Calculated properties

When Ba3Nb2TiO9 (P-3m1) is calculated with HSE06 (remark: doubtful: it includes the strain energy of another functional's geometry), the E<sub>f</sub> is -3.1 eV atom⁻¹.
When tetragonal ordered Tl<sub>2</sub>S<sub>2.5</sub>Te<sub>0.5</sub> (I4/m, tetragonal) is calculated with PBEsol, the E<sub>f</sub> is -0.2 eV atom⁻¹.